compound  case  theory  remark  result
amorphous SiO$_{2}$ with a free OH density of 1.4 nm⁻²  etch step (*O)3Si(OH) + HCl(g) → (*O)2SiCl(OH) + *OH (HCl breaking the Si-O back bond), at the Si atom initially coordinated to four O atoms at 1.62, 1.63, 1.65 and 1.66 Å, breaking the 1.66 Å bond, 1.45 nm² supercell  transition-state theory on HSE06-D3(BJ)//r²SCAN+rVV10  r2SCAN+rVV10 missed its lab check on barriers; one patch of a glass that a learned potential made; one site of one small amorphous model; the surface is metastable, as it has a lower form  log10(r/s⁻¹) for barrier crossing per vacant site from the gas at 1 Torr and 25 °C -6.3; log10(r/s⁻¹) for barrier crossing per vacant site from the gas at 1 Torr and 250 °C -2.6; log10(r/s⁻¹) for barrier crossing per vacant site from the gas at 1 Torr and 600 °C -0.5; log10(k/s⁻¹) for barrier crossing from the adsorbed state at 25 °C -2.2; log10(k/s⁻¹) for barrier crossing from the adsorbed state at 250 °C 4.0; log10(k/s⁻¹) for barrier crossing from the adsorbed state at 600 °C 7.3
(2×1) phase of H-covered Ge(001)  reaction GeH3SiH3(g) + H* → SiH3* + GeH4(g) (exchange with a surface group; the molecule's Si atom gives one of its own H atoms to the leaving group, and takes the surface's) at a surface Ge atom, in-plane supercell area 2.56 nm²  transition-state theory on ωB97M-V//r²SCAN+rVV10  not checked against measurements; a higher saddle may lie on the way; a lower path may exist  log10(rate/s⁻¹) per free site from the gas at 1 Torr, 300 °C -13.2; log10(rate/s⁻¹) per free site from the gas at 1 Torr, 400 °C -10.8; log10(rate/s⁻¹) per free site from the gas at 1 Torr, 500 °C -9.0; log10(k/s⁻¹) from the adsorbed state at 300 °C -6.1; log10(k/s⁻¹) from the adsorbed state at 400 °C -3.1; log10(k/s⁻¹) from the adsorbed state at 500 °C -1.0
slab of Si(110) whose top-layer atoms are each capped with one F  etch step (*Si)(*SiF)SiF2 + H2O(g) → (*Si)SiF2(OH) + *SiHF (H2O breaking the Si-Si chain bond; once the site has reacted with 1 F2), A$_{cell}$ = 1.25 nm²  transition-state theory on HSE06-D3(BJ)//r²SCAN+rVV10  r2SCAN+rVV10 missed its lab check on barriers  log10(r/s⁻¹) for barrier crossing per vacant site from the gas at 1 Torr and 25 °C -18.6; log10(r/s⁻¹) for barrier crossing per vacant site from the gas at 1 Torr and 250 °C -9.8; log10(r/s⁻¹) for barrier crossing per vacant site from the gas at 1 Torr and 600 °C -5.1; log10(k/s⁻¹) for barrier crossing from the adsorbed state at 25 °C -14.4; log10(k/s⁻¹) for barrier crossing from the adsorbed state at 250 °C -3.3; log10(k/s⁻¹) for barrier crossing from the adsorbed state at 600 °C 2.7